r2SCAN gives tetragonal Sr2CuO2ClI (I4mm, No. 107) a lattice constant a of 3.993 Å, a lattice parameter c of 18.27 Å, a density ρ of 4.939 g/cm^3 and an avg. NN distance rNN of 2.486 Å.